First-principles data

[r²SCAN] Pd2PtAl6 (space group P1): crystallographic density Dx = 6.38 g/cm³, energy relative to the most stable decomposition products = 23 meV atom⁻¹, atomisation energy per atom = 4.69 eV per atom, N(EF) = 0.30 per eV per atom
[r²SCAN] strontium monogermanide (SrGe) (space group Pnma): shear elastic modulus = 33 GPa, modulus of elasticity = 78 GPa
[r²SCAN+U] V7SiO20 (space group P-1): maximum local moment m_max = 0.51 μB, saturation magnetic polarisation Js = 0.00 T, magnetic energy difference ΔE = E_other − EFM (lowest-energy other order) = -2 meV per magnetic atom
[r²SCAN+U+rVV10] MgMo3F20 (space group P-1): mean atomic volume = 13.1 Å³ per atom
[r²SCAN] UZrC2 (space group R-3m): enthalpy of formation = -0.63 eV per atom
[r²SCAN] HoPdGa2 (space group Cmcm): mean atomic volume = 18.0 Å³ per atom
[r²SCAN] ordered NiGeSe1.5S0.5 (space group Fmm2): mean atomic volume = 20.9 Å³ per atom
[r²SCAN+U] Fe2GaV3O12 (space group P-1), (01-1) surface: ionization potential = 7.37 eV
[r²SCAN] MgCoFeO4 (space group Imma): crystallographic density Dx = 4.90 g/cm³, energy relative to the most stable decomposition products = 30 meV atom⁻¹, atomisation energy per atom = 5.14 eV per atom
[r²SCAN] CdZn2GeAs2S2 (space group I-4m2): ionisation energy of a hydrogen-like donor = 11.4 meV, effective donor Bohr radius aD = 53.8 Å, effective static dielectric constant seen by a point charge = 11.7
[HSE] La2O2(SeO4) (space group C2/c): theoretical VBM–CBM gap = 5.47 eV
[r²SCAN] NbO(AsO4) (space group P4/n): ε∞ (r2SCAN) = 4.07
[r²SCAN] CaPdAl6 (space group P4/mmm): crystallographic density Dx = 3.32 g/cm³, energy relative to the most stable decomposition products = 18 meV atom⁻¹, atomisation energy per atom = 3.88 eV per atom, N(EF) = 0.28 per eV per atom
[r²SCAN] Hf16Ni31HgAl16 (space group Cm): enthalpy of formation = -0.60 eV per atom
[r²SCAN] YNi4In (space group F-43m), (1 0 0) surface plane (remark: on (100), N next to Y, H to Ni and Y): activation barrier Ea for NH3(ads) dissociation calculated with the r2SCAN functional = 0.75 eV, r2SCAN transition-state energy for NH3 dissociation = -0.29 eV, r2SCAN dissociative adsorption energy of NH3 (adjacent fragments) = -1.04 eV
[evGW0] ordered MgSe0.5S0.5 (space group R-3m): theoretical VBM–CBM gap = 3.99 eV
[r²SCAN] Tc3NiPd2 (space group P2_1/m): enthalpy of formation = -0.05 eV per atom
[r²SCAN] Ga2Al2C (space group R-3m): enthalpy of formation = -0.04 eV per atom
[HSE] BeAl2SiO6 (space group Pna21): theoretical VBM–CBM gap = 8.01 eV
[r²SCAN+rVV10] CuNbMo2S6 (space group Pnma): crystallographic density Dx = 5.11 g/cm³, energy relative to the most stable decomposition products = -2 meV atom⁻¹, atomisation energy per atom = 5.14 eV per atom
[HSE] NaCoTiO4 (space group P2_1/m): theoretical VBM–CBM gap = 4.01 eV
[r²SCAN] Y2O2Te (space group Pnma): crystallographic density Dx = 6.00 g/cm³, atomisation energy per atom = 6.31 eV per atom
[r²SCAN] Cs3ZnBr5 (space group I4/mcm): bulk modulus K = 12 GPa
[r²SCAN] GdAl23Ge6O48 (space group Pm) (remark: the magnetic order is undecided): maximum local moment m_max = 6.79 μB, saturation magnetic polarisation Js = 0.10 T, magnetic energy difference ΔE = E_other − EFM (lowest-energy other order) = 0.0 meV per magnetic atom